Computed values

We ran rev-vdW-DF2 on a 2D form of 3R-niobium disulfide [R3m] (4 layers) and found that its electron work function is 6.25 eV.
We ran r2SCAN meta-GGA on a half-Heusler ZrPtSn(110) slab (13.6 Å film) and found that its electron work function is 4.18 eV.
When a (010) film of IrPt (about 8 Å thick, with Co for the outermost Ir) is calculated with DFT (PBEsol), the electron work function is 5.10 eV.
When a (001) thin film of hafnium carbide (about 9 Å thick, with Nb for the outermost Hf) is calculated with DFT (PBE), the electron work function is 3.88 eV.
When a (111) thin film of palladium (about 11 Å thick, with Co for the outermost Pd) is calculated with DFT (PBEsol), the electron work function is 4.85 eV.
We ran HSE06 hybrid DFT on a 2D form of ordered Hf₀.₅Zr₀.₅SeTe (remark: doubtful: the step to a band edge, which was taken from another method's bands, may not hold here) and found that its electron work function is 4.77 eV.
We ran r2SCAN meta-GGA on a tetragonal Ba₂TiMnSb₄(100) slab [I4̄m2] (11.1 Å film) (remark: doubtful) and found that its electron work function is 3.70 eV.
We ran DFT (PBEsol) on an orthorhombic Hf₄CN(010) slab [Cmmm] (11.3 Å film) and found that its electron work function is 3.47 eV.
We ran DFT (PBE) on a CsCl-type PdAl(110) slab (4.4 Å film) and found that its electron work function is 4.78 eV.
We ran DFT (PBEsol) on the (110) surface of CoNiGeSi [Pmm2] (4.4 Å film) and found that its electron work function is 4.89 eV.
When a monoclinic Sc₂InN₃(100) slab [C2/m] (4.8 Å film) is calculated with DFT (PBE), the electron work function is 3.99 eV.
We ran DFT-LDA on an orthorhombic nickel monoboride(001) slab [Cmcm] (6.0 Å film) and found that its electron work function is 5.47 eV.
We ran DFT (PBE) on a (0001) thin film of titanium (about 9 Å thick) and found that its electron work function is 4.44 eV.
When the (10-10) surface of hcp Sr [P63/mmc] (10.8 Å film) is calculated with r2SCAN+D4, the electron work function is 2.56 eV. When Sr (fcc, Fm-3m) is measured, the work function is 2.6 eV.
When a rhombohedral RuNi(112̄0) slab [R3̄m] (9.1 Å film) is calculated with DFT (PBEsol), the electron work function is 4.62 eV.
When a B19 MoIr(001) slab [Pmma] (9.6 Å film) is calculated with vdW-DF-cx, the electron work function is 4.86 eV.